Calculated properties

In experiments on Co (Fm-3m), the mean surface energy is 1.95 J/m² (solid at melting point).
Task: estimate the DFT-LDA result for the (001) surface of Co (Fm-3m) (5.2 Å film) (remark: doubtful: it includes the strain energy of another functional's geometry).
Answer: surface energy 3.30 J/m2

Q: What does MACE-MPA-0 (machine-learned potential) give for the (10-10) facet of MoIr (#166) (5.5-Å-thick slab)?
A: The surface energy is 2.48 J/m2.

Task: estimate the PET-MAD-S 1.6+D3(BJ) (machine-learned potential) result for the (10-10) facet of hexagonal LiZnSb (#186) (3.9-Å-thick slab).
Answer: surface energy 1.01 J/m2

Q: What does CHGNet 0.3.0 (machine-learned potential) give for the (110) facet of BeZnO₂ (#122) (7.5-Å-thick slab)?
A: The surface energy is 0.81 J/m2.